Relaxed structures from a DFT study of NiCp2 adsorbed on Si(111), with one H on each top Si atom

They can include metastable forms and reference structures, such as a clean host or a free molecule. Learned potentials proposed many of the starting structures, and made any amorphous part.

A slab (C10H28NiSi54, net moment 2 μB), relaxed in r2SCAN+rVV10 with the first 27 atoms held:
93
Lattice="11.531 0 0 -5.7655 9.9862 0 0 0 31" pbc="T T F"
H 1.922 1.11 5
H 5.766 1.11 5
H 9.609 1.11 5
H 0 4.438 5
H 3.844 4.438 5
H 7.687 4.438 5
H -1.922 7.767 5
H 1.922 7.767 5
H 5.766 7.767 5
Si 1.922 1.11 6.496
Si 5.766 1.11 6.496
Si 9.609 1.11 6.496
Si 0 4.438 6.496
Si 3.844 4.438 6.496
Si 7.687 4.438 6.496
Si -1.922 7.767 6.496
Si 1.922 7.767 6.496
Si 5.766 7.767 6.496
Si 0 0 7.28
Si 3.844 0 7.28
Si 7.687 0 7.28
Si -1.922 3.329 7.28
Si 1.922 3.329 7.28
Si 5.766 3.329 7.28
Si -3.844 6.657 7.28
Si 0 6.657 7.28
Si 3.844 6.657 7.28
Si 3.844 0 9.629
Si 7.687 -0.001 9.63
Si 1.922 3.329 9.631
Si 5.764 3.328 9.631
Si 9.607 3.328 9.629
Si -3.844 6.657 9.628
Si 0 6.657 9.628
Si 3.842 6.657 9.631
Si 5.764 9.985 9.629
Si -0.001 2.218 10.412
Si 3.843 2.217 10.42
Si 7.687 2.218 10.418
Si -1.922 5.548 10.413
Si 1.92 5.547 10.421
Si 5.766 5.548 10.415
Si -3.843 8.876 10.414
Si -0.001 8.876 10.415
Si 3.843 8.875 10.418
Si -0.004 2.215 12.762
Si 3.845 2.216 12.774
Si 7.686 2.217 12.77
Si 1.919 5.549 12.774
Si 5.765 5.547 12.766
Si -1.923 5.55 12.763
Si -3.842 8.874 12.764
Si 0 8.876 12.765
Si 3.841 8.874 12.771
Si 1.917 1.107 13.526
Si 5.767 1.105 13.537
Si 9.608 1.107 13.533
Si -0.006 4.433 13.523
Si 3.844 4.438 13.527
Si 7.689 4.438 13.525
Si -1.92 7.767 13.531
Si 1.918 7.769 13.537
Si 5.767 7.766 13.527
H 1.899 1.097 15.022
H 5.774 1.097 15.032
H 9.612 1.11 15.028
H -0.028 4.42 15.019
H 3.853 4.442 15.02
H 7.699 4.447 15.022
H -1.921 7.766 15.027
H 1.913 7.778 15.031
H 5.778 7.769 15.023
H 3.604 2.228 16.317
H 1.704 5.28 16.368
H 5.916 3.589 16.54
H 4.025 6.641 16.455
C 4.091 2.506 17.239
C 2.221 5.599 17.261
C 3.447 6.317 17.307
C 5.311 3.225 17.357
Ni 3.716 4.386 18.254
C 3.61 2.239 18.548
C 1.807 5.352 18.597
C 5.585 3.401 18.74
C 3.789 6.514 18.671
H 2.694 1.723 18.793
H 0.92 4.814 18.897
H 4.674 7.012 19.036
H 6.433 3.922 19.157
C 4.533 2.792 19.476
C 2.776 5.917 19.469
H 2.757 5.883 20.547
H 4.441 2.769 20.551

A slab (C10H28NiSi54, net moment 2 μB), relaxed in r2SCAN+rVV10 with the first 27 atoms held:
93
Lattice="11.531 0 0 -5.7655 9.9862 0 0 0 31" pbc="T T F"
H 1.922 1.11 5
H 5.766 1.11 5
H 9.609 1.11 5
H 0 4.438 5
H 3.844 4.438 5
H 7.687 4.438 5
H -1.922 7.767 5
H 1.922 7.767 5
H 5.766 7.767 5
Si 1.922 1.11 6.496
Si 5.766 1.11 6.496
Si 9.609 1.11 6.496
Si 0 4.438 6.496
Si 3.844 4.438 6.496
Si 7.687 4.438 6.496
Si -1.922 7.767 6.496
Si 1.922 7.767 6.496
Si 5.766 7.767 6.496
Si 0 0 7.28
Si 3.844 0 7.28
Si 7.687 0 7.28
Si -1.922 3.329 7.28
Si 1.922 3.329 7.28
Si 5.766 3.329 7.28
Si -3.844 6.657 7.28
Si 0 6.657 7.28
Si 3.844 6.657 7.28
Si 0 -0.001 9.631
Si -1.921 3.328 9.63
Si 1.923 3.327 9.627
Si 5.766 3.327 9.627
Si -3.843 6.657 9.629
Si 0.001 6.657 9.629
Si 3.844 6.657 9.629
Si -1.921 9.984 9.63
Si 1.922 9.985 9.631
Si 0.002 2.219 10.417
Si 3.845 2.218 10.413
Si 7.687 2.219 10.416
Si -1.921 5.547 10.415
Si 1.923 5.545 10.412
Si 5.767 5.545 10.412
Si -3.843 8.876 10.419
Si 0.001 8.875 10.419
Si 3.845 8.875 10.419
Si 0.005 2.217 12.769
Si 3.846 2.216 12.762
Si 7.686 2.217 12.768
Si -1.921 5.549 12.765
Si 1.925 5.543 12.761
Si 5.765 5.543 12.761
Si -3.842 8.876 12.773
Si 0.001 8.876 12.773
Si 3.845 8.875 12.772
Si 1.928 1.11 13.534
Si 5.764 1.109 13.534
Si 9.611 1.112 13.524
Si 0.002 4.438 13.525
Si 3.846 4.433 13.528
Si 7.689 4.438 13.525
Si -1.92 7.765 13.535
Si 1.923 7.759 13.525
Si 5.768 7.759 13.525
H 1.94 1.116 15.028
H 5.755 1.115 15.029
H 9.61 1.123 15.017
H 3.846 4.435 15.024
H 7.688 4.449 15.022
H 0.004 4.451 15.022
H 1.924 7.735 15.021
H 5.767 7.734 15.021
H -1.92 7.761 15.03
H 2.057 9.719 16.31
H 5.651 9.749 16.265
H -0.115 2.443 16.512
H 7.825 2.417 16.517
C -0.097 0.315 17.191
C 7.82 0.3 17.229
C -0.098 1.73 17.322
C 7.822 1.717 17.339
Ni 9.635 0.931 18.232
C 2.074 9.743 18.541
C 5.672 9.738 18.495
C -0.095 2.042 18.708
C 7.842 2.049 18.72
H 5.657 8.685 18.731
H 2.094 8.694 18.793
H -0.111 3.033 19.135
H 7.863 3.046 19.131
C -0.093 0.82 19.433
C 7.853 0.838 19.463
H -0.107 0.72 20.508
H 7.886 0.755 20.538

A slab (C10H28NiSi54, net moment 2 μB), relaxed in r2SCAN+rVV10 with the first 27 atoms held:
93
Lattice="11.531 0 0 -5.7655 9.9862 0 0 0 31" pbc="T T F"
H 1.922 1.11 5
H 5.766 1.11 5
H 9.609 1.11 5
H 0 4.438 5
H 3.844 4.438 5
H 7.687 4.438 5
H -1.922 7.767 5
H 1.922 7.767 5
H 5.766 7.767 5
Si 1.922 1.11 6.496
Si 5.766 1.11 6.496
Si 9.609 1.11 6.496
Si 0 4.438 6.496
Si 3.844 4.438 6.496
Si 7.687 4.438 6.496
Si -1.922 7.767 6.496
Si 1.922 7.767 6.496
Si 5.766 7.767 6.496
Si 0 0 7.28
Si 3.844 0 7.28
Si 7.687 0 7.28
Si -1.922 3.329 7.28
Si 1.922 3.329 7.28
Si 5.766 3.329 7.28
Si -3.844 6.657 7.28
Si 0 6.657 7.28
Si 3.844 6.657 7.28
Si 0 0 9.63
Si 3.843 0.002 9.63
Si 7.689 0.001 9.63
Si -1.922 3.327 9.63
Si 1.924 3.327 9.63
Si 5.765 3.329 9.633
Si 0 6.657 9.623
Si 3.847 6.656 9.63
Si 7.685 6.657 9.63
Si 0.002 2.219 10.418
Si 3.846 2.218 10.427
Si 7.687 2.219 10.421
Si -1.92 5.548 10.409
Si 1.92 5.549 10.405
Si 5.767 5.547 10.427
Si -3.843 8.876 10.417
Si 0.001 8.874 10.408
Si 3.845 8.875 10.418
Si 1.924 5.546 12.749
Si 0.002 2.219 12.77
Si 3.845 2.223 12.784
Si 7.688 2.218 12.775
Si -1.917 5.547 12.757
Si 5.763 5.544 12.783
Si -3.843 8.876 12.769
Si 0.003 8.872 12.756
Si 3.845 8.874 12.77
Si 1.924 1.108 13.536
Si 5.767 1.099 13.529
Si 9.612 1.108 13.531
Si 0.005 4.441 13.523
Si 3.834 4.444 13.538
Si 7.697 4.441 13.529
Si -1.918 7.765 13.522
Si 1.922 7.761 13.523
Si 5.768 7.766 13.536
H 5.778 1.049 15.022
H 1.915 1.103 15.033
H 9.612 1.107 15.028
H 0.008 4.449 15.02
H 3.77 4.482 15.023
H 7.744 4.456 15.022
H -1.913 7.762 15.019
H 1.916 7.756 15.02
H 5.768 7.775 15.033
H 6.475 2.907 16.535
C 5.589 3.422 16.873
H 4.089 1.776 17.046
C 4.329 2.823 17.147
C 5.484 4.812 17.149
H 6.276 5.539 17.05
C 3.446 3.844 17.593
C 4.161 5.073 17.595
H 2.417 3.708 17.888
H 3.769 6.034 17.891
Ni 5.117 3.694 18.969
H 7.541 2.383 19.865
C 6.649 2.854 20.248
H 5.201 1.159 20.373
H 7.253 4.996 20.432
C 5.412 2.208 20.516
C 6.497 4.235 20.547
C 4.495 3.189 20.98
C 5.165 4.442 21
H 3.466 3.016 21.255
H 4.735 5.387 21.291

A slab (C10H28NiSi54, net moment 2 μB), relaxed in r2SCAN+rVV10 with the first 27 atoms held:
93
Lattice="11.531 0 0 -5.7655 9.9862 0 0 0 31" pbc="T T F"
H 1.922 1.11 5
H 5.766 1.11 5
H 9.609 1.11 5
H 0 4.438 5
H 3.844 4.438 5
H 7.687 4.438 5
H -1.922 7.767 5
H 1.922 7.767 5
H 5.766 7.767 5
Si 1.922 1.11 6.496
Si 5.766 1.11 6.496
Si 9.609 1.11 6.496
Si 0 4.438 6.496
Si 3.844 4.438 6.496
Si 7.687 4.438 6.496
Si -1.922 7.767 6.496
Si 1.922 7.767 6.496
Si 5.766 7.767 6.496
Si 0 0 7.28
Si 3.844 0 7.28
Si 7.687 0 7.28
Si -1.922 3.329 7.28
Si 1.922 3.329 7.28
Si 5.766 3.329 7.28
Si -3.844 6.657 7.28
Si 0 6.657 7.28
Si 3.844 6.657 7.28
Si 0 0.002 9.628
Si 3.843 0 9.631
Si 7.686 0.002 9.627
Si -1.922 3.329 9.629
Si 1.922 3.328 9.63
Si 5.765 3.33 9.63
Si -3.845 6.657 9.63
Si -0.001 6.657 9.63
Si 3.843 6.657 9.629
Si 0 2.22 10.418
Si 3.845 2.219 10.42
Si 7.687 2.22 10.416
Si -1.923 5.547 10.417
Si 1.922 5.547 10.416
Si 5.765 5.549 10.419
Si -3.845 8.877 10.417
Si 0.001 8.877 10.418
Si 3.843 8.879 10.409
Si -0.001 2.221 12.771
Si 3.847 2.218 12.774
Si 7.687 2.221 12.766
Si -1.924 5.548 12.768
Si 1.924 5.547 12.767
Si 5.765 5.549 12.772
Si -3.846 8.878 12.769
Si 0.002 8.879 12.769
Si 3.841 8.882 12.757
Si 1.922 1.11 13.531
Si 5.771 1.11 13.535
Si 9.608 1.111 13.53
Si 0 4.442 13.531
Si 3.845 4.438 13.534
Si 7.687 4.438 13.535
Si -1.921 7.768 13.524
Si 1.927 7.767 13.523
Si 5.757 7.772 13.523
H 1.914 1.11 15.028
H 5.78 1.106 15.03
H 9.607 1.105 15.025
H 0.002 4.446 15.028
H 3.843 4.441 15.03
H 7.684 4.43 15.03
H -1.922 7.766 15.017
H 1.947 7.768 15.019
H 5.732 7.786 15.019
H -3.947 7.018 16.216
H 0.028 8.227 16.446
H 3.831 0.079 16.599
H -2.042 5.244 16.89
C -3.669 6.737 17.22
C -0.396 8.63 17.353
C -1.432 9.6 17.434
C -2.663 5.8 17.577
Ni -2.115 7.753 18.346
C 7.303 7.262 18.416
H 6.527 8.01 18.477
C -0.033 8.263 18.677
C -1.706 9.836 18.808
C -2.601 5.743 18.995
H 0.712 7.531 18.95
H 3.314 0.525 19.199
C -3.568 6.646 19.513
H -1.927 5.134 19.577
C -0.842 9.009 19.576
H -3.756 6.844 20.558
H -0.818 8.945 20.653

A slab (C10H28NiSi54, net moment 2 μB), relaxed in r2SCAN+rVV10 with the first 27 atoms held:
93
Lattice="11.531 0 0 -5.7655 9.9862 0 0 0 31" pbc="T T F"
H 1.922 1.11 5
H 5.766 1.11 5
H 9.609 1.11 5
H 0 4.438 5
H 3.844 4.438 5
H 7.687 4.438 5
H -1.922 7.767 5
H 1.922 7.767 5
H 5.766 7.767 5
Si 1.922 1.11 6.496
Si 5.766 1.11 6.496
Si 9.609 1.11 6.496
Si 0 4.438 6.496
Si 3.844 4.438 6.496
Si 7.687 4.438 6.496
Si -1.922 7.767 6.496
Si 1.922 7.767 6.496
Si 5.766 7.767 6.496
Si 0 0 7.28
Si 3.844 0 7.28
Si 7.687 0 7.28
Si -1.922 3.329 7.28
Si 1.922 3.329 7.28
Si 5.766 3.329 7.28
Si -3.844 6.657 7.28
Si 0 6.657 7.28
Si 3.844 6.657 7.28
Si 0.001 0.001 9.624
Si 3.846 0 9.629
Si -1.921 3.329 9.629
Si 1.923 3.33 9.63
Si 5.766 3.329 9.63
Si -3.843 6.656 9.63
Si 0 6.657 9.631
Si 3.844 6.656 9.63
Si 1.922 9.985 9.627
Si 0.001 2.218 10.412
Si 3.845 2.219 10.417
Si 7.688 2.217 10.412
Si -1.921 5.547 10.421
Si 1.922 5.548 10.423
Si 5.766 5.547 10.42
Si -3.844 8.877 10.409
Si 0.002 8.876 10.419
Si 3.847 8.877 10.409
Si 0.002 2.215 12.762
Si 3.845 2.22 12.769
Si 7.689 2.215 12.761
Si -1.921 5.546 12.775
Si 5.766 5.547 12.773
Si 1.924 5.55 12.777
Si -3.846 8.877 12.757
Si 0.005 8.875 12.772
Si 3.847 8.878 12.756
Si 1.924 1.107 13.527
Si 5.768 1.109 13.53
Si 9.611 1.107 13.526
Si 0.002 4.43 13.529
Si 3.846 4.437 13.537
Si 7.688 4.43 13.527
Si -1.925 7.772 13.52
Si 1.933 7.773 13.533
Si 5.766 7.769 13.527
H 1.922 1.1 15.024
H 5.772 1.117 15.026
H 9.611 1.106 15.022
H -0.003 4.401 15.024
H 3.847 4.434 15.033
H 7.681 4.408 15.022
H -1.95 7.787 15.012
H 1.958 7.791 15.027
H 5.76 7.782 15.023
H -0.001 6.543 16.045
H -3.773 6.619 16.199
H -0.675 9.064 16.714
C -0.013 6.955 17.042
C -3.643 6.496 17.263
H 8.579 4.38 17.442
C -0.372 8.284 17.396
C 8.319 5.312 17.92
H -4.169 8.511 18.064
C 0.3 6.249 18.235
C -3.852 7.497 18.249
H 0.593 5.213 18.299
Ni -1.769 6.892 18.295
C -0.283 8.398 18.809
C -3.157 5.581 19.314
C 0.131 7.142 19.327
H -0.511 9.28 19.389
C -3.553 6.93 19.518
H 8.682 4.887 20.081
H 0.273 6.901 20.37
H -3.601 7.44 20.468

A slab (C10H28NiSi54, net moment 2 μB), relaxed in r2SCAN+rVV10 with the first 27 atoms held:
93
Lattice="11.531 0 0 -5.7655 9.9862 0 0 0 31" pbc="T T F"
H 1.922 1.11 5
H 5.766 1.11 5
H 9.609 1.11 5
H 0 4.438 5
H 3.844 4.438 5
H 7.687 4.438 5
H -1.922 7.767 5
H 1.922 7.767 5
H 5.766 7.767 5
Si 1.922 1.11 6.496
Si 5.766 1.11 6.496
Si 9.609 1.11 6.496
Si 0 4.438 6.496
Si 3.844 4.438 6.496
Si 7.687 4.438 6.496
Si -1.922 7.767 6.496
Si 1.922 7.767 6.496
Si 5.766 7.767 6.496
Si 0 0 7.28
Si 3.844 0 7.28
Si 7.687 0 7.28
Si -1.922 3.329 7.28
Si 1.922 3.329 7.28
Si 5.766 3.329 7.28
Si -3.844 6.657 7.28
Si 0 6.657 7.28
Si 3.844 6.657 7.28
Si 0.002 0 9.63
Si 3.844 0.001 9.63
Si 7.689 0.001 9.63
Si -1.921 3.329 9.629
Si 1.923 3.329 9.629
Si 5.767 3.329 9.631
Si -3.843 6.658 9.63
Si 0.002 6.657 9.627
Si 3.846 6.657 9.63
Si 0.001 2.219 10.415
Si 3.845 2.22 10.417
Si 7.69 2.22 10.42
Si -1.919 5.548 10.412
Si 1.924 5.549 10.416
Si 5.767 5.548 10.421
Si -3.842 8.877 10.419
Si 0.002 8.876 10.412
Si 3.845 8.876 10.417
Si 0.002 2.22 12.766
Si 3.844 2.22 12.769
Si 7.691 2.221 12.773
Si -1.917 5.549 12.761
Si 1.923 5.549 12.767
Si 5.771 5.547 12.774
Si -3.841 8.876 12.773
Si 0.002 8.875 12.761
Si 3.848 8.876 12.769
Si 1.922 1.111 13.531
Si 5.768 1.106 13.521
Si 9.614 1.109 13.531
Si 0.002 4.439 13.529
Si 3.845 4.44 13.53
Si 7.698 4.441 13.534
Si -1.917 7.764 13.529
Si 1.924 7.769 13.529
Si 5.769 7.766 13.536
H 1.914 1.116 15.027
H 5.761 1.089 15.015
H 9.621 1.107 15.027
H 0 4.439 15.025
H 3.832 4.441 15.027
H 7.719 4.451 15.028
H -1.911 7.757 15.025
H 1.92 7.772 15.026
H 5.767 7.768 15.031
H 3.897 0.05 16.324
H 5.741 3.387 16.266
H 7.55 1.429 16.663
C 6.153 3.084 17.216
C 3.891 0.193 17.394
C 7.104 2.048 17.426
H 2.471 1.895 17.663
C 3.136 1.166 18.102
H -0.424 8.64 18.11
C -1.111 9.441 18.337
Ni 5.25 1.539 18.425
C 5.813 3.631 18.482
H 5.103 4.425 18.659
C 7.348 1.954 18.823
H 8.008 1.25 19.305
C 3.43 1.027 19.485
C 6.55 2.932 19.475
C -1.396 9.957 19.63
H 3.028 1.632 20.283
H 6.497 3.099 20.54
H -0.964 9.616 20.559

A slab (C10H28NiSi54, net moment 2 μB), relaxed in r2SCAN+rVV10 with the first 27 atoms held:
93
Lattice="11.531 0 0 -5.7655 9.9862 0 0 0 31" pbc="T T F"
H 1.922 1.11 5
H 5.766 1.11 5
H 9.609 1.11 5
H 0 4.438 5
H 3.844 4.438 5
H 7.687 4.438 5
H -1.922 7.767 5
H 1.922 7.767 5
H 5.766 7.767 5
Si 1.922 1.11 6.496
Si 5.766 1.11 6.496
Si 9.609 1.11 6.496
Si 0 4.438 6.496
Si 3.844 4.438 6.496
Si 7.687 4.438 6.496
Si -1.922 7.767 6.496
Si 1.922 7.767 6.496
Si 5.766 7.767 6.496
Si 0 0 7.28
Si 3.844 0 7.28
Si 7.687 0 7.28
Si -1.922 3.329 7.28
Si 1.922 3.329 7.28
Si 5.766 3.329 7.28
Si -3.844 6.657 7.28
Si 0 6.657 7.28
Si 3.844 6.657 7.28
Si 0 0.001 9.629
Si 3.844 0.001 9.63
Si 7.688 0.002 9.631
Si -1.923 3.331 9.628
Si 1.923 3.333 9.625
Si 5.767 3.331 9.63
Si -3.844 6.66 9.63
Si 0.001 6.659 9.629
Si 3.844 6.66 9.63
Si 0.002 2.223 10.408
Si 3.843 2.222 10.409
Si 7.689 2.221 10.421
Si -1.921 5.549 10.414
Si 1.923 5.55 10.416
Si 5.766 5.55 10.417
Si -3.844 8.879 10.418
Si 0.001 8.877 10.417
Si 3.844 8.879 10.421
Si 0.003 2.227 12.754
Si 3.841 2.224 12.758
Si 7.692 2.223 12.775
Si -1.92 5.55 12.764
Si 1.924 5.552 12.767
Si 5.767 5.553 12.769
Si -3.844 8.881 12.771
Si -0.001 8.879 12.77
Si 3.846 8.883 12.774
Si 1.92 1.117 13.524
Si 5.761 1.116 13.518
Si 9.622 1.119 13.53
Si 0.002 4.442 13.527
Si 3.846 4.44 13.528
Si 7.69 4.444 13.531
Si -1.922 7.767 13.529
Si 1.923 7.77 13.531
Si 5.767 7.77 13.536
H 1.91 1.131 15.019
H 5.736 1.116 15.01
H 9.652 1.135 15.023
H 0.002 4.436 15.023
H 3.847 4.434 15.025
H 7.694 4.454 15.027
H -1.929 7.757 15.023
H 1.919 7.757 15.028
H 5.769 7.769 15.031
H 7.722 0.082 16.149
H 3.851 0.139 16.252
H 6.817 2.572 16.644
C 7.65 0.552 17.117
H -0.893 7.874 17.309
C -1.752 9.934 17.301
C 7.168 1.864 17.379
C -1.215 8.744 17.86
Ni 5.873 0.414 18.33
H 3.349 1.851 18.262
C 3.749 0.854 18.364
C 2.225 9.939 18.358
H 2.605 8.938 18.494
C 7.209 2.072 18.784
H 6.891 2.963 19.302
C -1.15 8.912 19.269
C 7.716 0.891 19.389
C 4.119 0.221 19.581
H -0.772 8.189 19.976
H 7.848 0.727 20.447
H 4.053 0.654 20.567
